GaN in the flat-layer P6_3/mmc-type hexagonal structure (planarity imposed), with Be on 4.17% and Zr on 4.17% of cation sites, zero external stress, random alloy modelled by one Ga44Be2Zr2N48 SQS by r2SCAN+rVV10 => mean Bader charge on Ga atoms 1.70 e, mean Bader charge on Be atoms 1.74 e, mean Bader charge on Zr atoms 2.33 e, mean Bader charge on N atoms -1.73 e
Li+Si co-substituted GaN in the zinc blende structure (cation site fractions: Li 8.33%, Si 16.7%), zero external stress, random alloy modelled by one Ga36Si8Li4N48 SQS by r2SCAN+rVV10 => mean Bader charge on Ga atoms 1.65 e, mean Bader charge on Li atoms 0.87 e, mean Bader charge on Si atoms 3.14 e, mean Bader charge on N atoms -1.83 e